an O vacancy near the interface of amorphous HfO2 on amorphous In2O3, 6.5 Å into the amorphous In2O3 from interface 2, at a site bonded to 4 In | r²SCAN (remark: one site in one model; shallow levels aren't counted; a lower structure may be missing) | equilibrium charge state over the entire bandgap of amorphous In2O3: 2 e